Computed values

PBEsol predicts that vacancy-assisted diffusion of substitutional chromium on titanium sites in C54 TiSi$_{2}$ (path: the lowest for long-range travel along one line) (remark: a rival form or path lies close; not checked against measurements) has a migration energy E$_{m}$ at ΔV/V$_{0}$ = -1.5% (hydrostatic) of 4.130 eV, a migration energy E$_{m}$ at ΔV/V$_{0}$ = +1.5% (hydrostatic) of 3.892 eV, a hopping barrier for (001) biaxial strain of -2% of 4.207 eV, a hopping barrier for (001) biaxial strain of +2% of 3.730 eV, an activation energy for migration with uniaxial stress along [100] giving -1% strain of 4.058 eV and an activation energy for migration with uniaxial stress along [100] giving +1% strain of 3.957 eV. ωB97X-D3(BJ) gives the transition state of the gas-phase reaction Ru(cyclo[CHCHCHCHN])(EtCp) + Si(NH2)4 → Ru(NHSi(NH2)3)(EtCp) + cyclo[CHCHCHCHNH] (singlet path; second reactant: a molecular model of an amino group; surface modeled: silicon nitride) (remark: another of the model's groups binds in the highest saddle, which may lie too low) a Ru-N distance (breaking bond) of 2.32 Å, a Mayer bond order (MBO) of the Ru–N bond being broken of 0.28, a H-N distance (breaking bond) of 1.37 Å, a Mayer bond order (MBO) of the H–N bond being broken of 0.37, a forming Ru–N bond length of 2.19 Å and a Mayer bond order (MBO) of the Ru–N bond being formed of 0.43. r2SCAN gives interstitial As at the Σ19 (331)[1-10] symmetric tilt grain boundary in diamond-cubic Si (most stable site, charge 0, one solute atom per 0.97 nm²) a distance from the As solute to the nearest Si atom of 2.28 Å, a q$_{Bader}$ of the As solute of -0.92 e, a Hirshfeld magnetic moment of the As solute of 0.49 μB and a site volume of the As solute from Voronoi tessellation of 23.2 Å³. r²SCAN+rVV10 predicts that the band of the antisymmetric deformation of CH3 bonded to N (11 modes per cell) at the reacting site after the step Si-H* + Hf(NMe2)4 → Si-Hf(NMe2)3* + HNMe2 on (2×1)-reconstructed Si$_{0.5}$Ge$_{0.5}$(100) surface with each dimer atom capped by a single H (1.2 nm² cell) (remark: one random arrangement of the alloy; the product may have lower forms) has a harmonic frequency ω of the band's lowest-frequency mode of 1436 cm⁻¹ and an ω$_{harm}$ (highest mode of the band) of 1508 cm⁻¹.